Relaxed structures from a DFT study of these cases:
- bulk wurtzite AlN; stress-free
- bulk rutile RuO2; stress-free
- a shorted capacitor of wurtzite AlN (0001) between O-ended RuO2(101) electrodes; 8 cation planes thick, rutile RuO2 strained to fit the film, single domain

They can include metastable forms, forms that only their symmetry keeps from distorting, and reference structures, such as a clean host or a free molecule. Many lattices were held, and may come from another functional. Learned potentials proposed many of the starting structures, and made any amorphous part.

A periodic stack of film and electrode (48 Al, 48 N, 32 O and 16 Ru atoms), relaxed in r2SCAN+rVV10 with its third lattice vector free:
144
Lattice="0 5.3705 0 -9.302 0 0 0.0243 -0.8781 30.1052" pbc="T T T"
Al -1.629 2.61 0.044
O -4.607 0.844 0.124
Al -6.169 5.286 0.133
Al -4.69 2.646 0.201
Al -3.055 5.288 0.198
N -0.013 0.011 1.777
N -7.752 2.692 1.79
N -1.58 2.635 1.935
N -6.234 -0.056 2.011
N -4.669 2.686 2.055
N -3.054 5.304 2.05
Al -7.79 0.905 2.41
Al -9.297 3.587 2.376
Al -4.657 0.847 2.506
Al -1.504 0.858 2.52
Al -6.261 3.541 2.545
Al -3.093 3.527 2.596
N -0.005 3.568 4.337
N -7.775 0.886 4.358
N -4.656 0.86 4.42
N -1.538 0.87 4.419
N -6.229 3.544 4.437
N -3.101 3.542 4.469
Al -6.226 -0.018 4.947
Al -9.295 -0.031 4.959
Al -3.1 -0.022 4.978
Al -4.67 2.649 4.983
Al -7.784 2.658 4.962
Al -1.531 2.662 4.972
N -6.217 -0.022 6.866
N -3.105 -0.022 6.886
N -0.001 -0.034 6.872
N -7.771 2.655 6.875
N -4.663 2.658 6.889
N -1.546 2.66 6.878
Al -7.759 0.867 7.443
Al -4.664 0.866 7.439
Al -1.551 0.869 7.438
Al -6.215 3.557 7.43
Al -3.104 3.553 7.433
Al -0.008 3.554 7.453
N -4.664 0.868 9.35
N -1.558 0.872 9.347
N -6.211 3.558 9.345
N -3.106 3.554 9.346
N -7.76 0.867 9.354
N -0.011 3.554 9.358
Al -6.209 -0.027 9.921
Al -3.11 -0.026 9.904
Al -0.014 -0.024 9.911
Al -7.758 2.66 9.907
Al -4.659 2.661 9.902
Al -1.563 2.658 9.921
N -6.21 -0.028 11.843
N -3.115 -0.022 11.811
N -0.022 -0.025 11.813
N -7.757 2.659 11.811
N -4.656 2.663 11.813
N -1.566 2.659 11.839
Al -7.778 0.869 12.369
Al -4.651 0.881 12.388
Al -1.572 0.861 12.395
Al -6.205 3.54 12.382
Al -3.118 3.569 12.392
Al -0.003 3.557 12.372
N -7.794 0.865 14.268
N -4.655 0.891 14.304
N -1.58 0.855 14.307
N -6.205 3.523 14.301
N -9.288 3.55 14.273
N -3.117 3.587 14.308
Al -6.227 -0.027 14.778
Al -7.768 2.637 14.827
Al -1.548 2.671 14.812
Al -3.133 -0.005 14.928
Al -0.023 -0.047 14.869
Al -4.634 2.672 14.903
N -6.264 -0.056 16.616
O -7.655 2.55 16.707
N -1.55 2.691 16.65
N -0.044 -0.022 16.767
N -3.175 0.043 16.919
N -4.619 2.701 16.873
Al -1.539 0.976 17.325
Al -6.235 3.588 17.275
Al -7.754 0.783 17.376
Al -4.834 0.88 17.381
Al -3.008 3.59 17.404
Al -0.377 3.733 17.661
O -1.873 3.904 18.876
O -5.677 1.091 18.953
O -1.291 1.211 19.05
O -6.363 3.781 18.994
Ru -7.353 0.032 19.759
Ru -2.736 0.113 19.874
Ru -4.956 2.73 19.87
Ru -0.28 2.801 19.985
N -8.687 4.431 20.365
O -8.086 1.728 20.534
O -3.595 1.648 20.637
O -4.108 4.342 20.582
O -1.848 0.186 21.587
O -6.326 0.252 21.626
O -5.808 2.915 21.619
O -1.376 2.858 21.657
Ru -0.353 4.409 22.2
Ru -7.264 1.8 22.313
Ru -2.731 1.786 22.409
Ru -4.975 4.518 22.37
O -8.776 0.73 22.959
O -8.151 3.419 22.992
O -4.14 0.752 23.16
O -3.547 3.437 23.151
O -6.444 1.949 24.136
O -1.164 4.636 24.072
O -1.835 1.941 24.168
O -5.821 4.653 24.166
Ru -0.303 0.909 24.761
Ru -7.329 3.597 24.809
Ru -4.976 0.92 24.945
Ru -2.664 3.599 24.902
O -8.124 -0.085 25.466
O -8.831 2.591 25.468
O -3.404 -0.057 25.574
O -4.171 2.603 25.687
O -0.993 1.052 26.61
O -6.611 3.815 26.632
O -5.932 1.122 26.675
O -1.808 3.709 26.69
Ru -7.437 0.085 27.358
Ru -2.389 0.083 27.369
Ru -0.276 2.739 27.375
Ru -5.176 2.853 27.417
N -4.358 4.534 27.823
O -8.049 1.782 27.898
O -8.941 4.448 27.892
N -4.221 0.325 27.977
N -1.708 0.001 29.45
N -6.007 2.71 29.482
N -7.51 0.007 29.563
N -0.184 2.683 29.567
Al -9.269 -0.836 29.804
Al -7.722 1.849 29.814
O -3.155 2.653 29.814

A periodic stack of film and electrode (48 Al, 48 N, 32 O and 16 Ru atoms), relaxed in r2SCAN+rVV10 with its third lattice vector free:
144
Lattice="0 5.3705 0 -9.302 0 0 -0.055 -0.7275 30.1881" pbc="T T T"
Al -1.634 2.63 0.041
O -4.611 0.861 0.125
Al -6.173 5.304 0.129
Al -4.696 2.664 0.196
Al -3.059 5.306 0.194
N -0.018 0.032 1.774
N -7.757 2.711 1.787
N -1.584 2.654 1.932
N -6.239 -0.037 2.008
N -3.057 -0.048 2.047
N -4.674 2.704 2.053
Al -7.794 0.925 2.404
Al -9.302 3.608 2.368
Al -4.661 0.865 2.497
Al -1.508 0.877 2.515
Al -6.266 3.56 2.539
Al -3.096 3.546 2.587
N -0.01 3.587 4.331
N -7.779 0.905 4.353
N -4.66 0.878 4.414
N -1.542 0.889 4.415
N -6.234 3.564 4.433
N -3.104 3.561 4.462
Al -9.299 -0.013 4.95
Al -6.231 0.001 4.939
Al -3.104 -0.003 4.968
Al -7.789 2.677 4.952
Al -4.673 2.668 4.971
Al -1.535 2.681 4.963
N -9.309 -0.015 6.865
N -6.221 -0.002 6.86
N -3.108 -0.003 6.877
N -7.776 2.675 6.867
N -4.666 2.677 6.88
N -1.549 2.678 6.872
Al -7.765 0.887 7.43
Al -4.666 0.885 7.424
Al -1.556 0.888 7.427
Al -9.314 3.574 7.443
Al -6.22 3.575 7.415
Al -3.108 3.572 7.42
N -7.767 0.886 9.342
N -4.663 0.885 9.338
N -1.561 0.889 9.341
N -6.215 3.573 9.331
N -3.108 3.573 9.336
N -9.318 3.573 9.351
Al -9.319 -0.007 9.903
Al -6.212 -0.009 9.895
Al -3.112 -0.009 9.896
Al -7.762 2.679 9.893
Al -4.66 2.679 9.886
Al -1.566 2.675 9.907
N -6.211 -0.006 11.806
N -3.112 -0.005 11.815
N -0.024 -0.009 11.814
N -7.764 2.68 11.799
N -4.654 2.684 11.796
N -1.568 2.674 11.83
Al -7.769 0.888 12.351
Al -4.661 0.9 12.364
Al -1.569 0.884 12.387
Al -9.311 3.569 12.365
Al -6.206 3.568 12.355
Al -3.117 3.581 12.379
N -7.78 0.883 14.244
N -4.664 0.916 14.27
N -1.571 0.881 14.325
N -9.308 3.56 14.283
N -6.2 3.561 14.254
N -3.113 3.597 14.311
Al -6.222 -0.009 14.786
Al -7.743 2.66 14.829
Al -1.563 2.686 14.827
Al -9.297 -0.025 14.85
Al -3.152 0.021 14.888
Al -4.66 2.693 14.882
N -6.235 -0.021 16.631
N -7.718 2.646 16.723
N -9.312 -0.065 16.756
N -3.172 0.068 16.821
N -4.607 2.732 16.821
Al -1.526 0.92 17.245
Al -6.224 3.622 17.326
Al -3.023 3.622 17.324
Al -7.724 0.867 17.35
Al -4.819 0.932 17.375
Al -9.264 3.494 17.357
O -5.659 1.187 18.948
O -2.23 3.691 18.897
O -1.551 1.097 18.979
O -6.361 3.873 19.068
O -9.23 4.581 19.537
Ru -0.513 2.616 19.592
Ru -7.305 0.153 19.839
Ru -2.847 0.057 19.968
Ru -4.998 2.791 20
O -8.236 1.858 20.458
O -3.612 1.697 20.701
O -4.19 4.376 20.74
N -8.71 4.708 20.755
O -6.346 0.478 21.603
O -1.288 3.032 21.647
O -1.883 0.334 21.652
O -5.93 3.077 21.676
Ru -7.386 1.991 22.339
Ru -2.704 1.984 22.425
Ru -0.389 4.619 22.364
Ru -5.061 4.681 22.459
O -8.85 0.921 23.078
O -8.227 3.597 23.118
O -4.172 0.929 23.207
O -3.594 3.598 23.201
O -1.279 -0.564 24.196
O -5.913 -0.53 24.232
O -6.527 2.131 24.157
O -1.892 2.14 24.226
Ru -0.391 1.09 24.871
Ru -7.401 3.768 24.899
Ru -5.053 1.104 24.984
Ru -2.758 3.775 24.979
O -8.216 0.074 25.566
O -8.901 2.762 25.567
O -3.503 0.116 25.651
O -4.266 2.778 25.744
O -1.093 1.233 26.705
O -6.02 1.296 26.719
O -6.682 3.989 26.722
O -1.905 3.885 26.776
Ru -7.512 0.262 27.439
Ru -2.491 0.259 27.454
Ru -0.365 2.923 27.459
Ru -5.254 3.01 27.492
N -4.442 4.694 27.905
O -8.136 1.957 27.981
O -9.022 4.626 27.977
N -4.327 0.489 28.055
N -1.794 0.174 29.53
N -7.592 0.179 29.645
N -6.091 2.878 29.563
N -0.271 2.858 29.65
Al -9.353 -0.663 29.881
Al -7.807 2.022 29.89
O -3.239 2.822 29.897
